KZnInCl6 [P312]; optPBE-vdW; lowest optical phonon at the zone centre (negative if imaginary): 59.22 cm⁻¹
InGa3Te2Se2 [Cm]; PET-OMat-S+D3(BJ) (machine-learned potential); lowest optical phonon at the zone centre (negative if imaginary): 36.75 cm⁻¹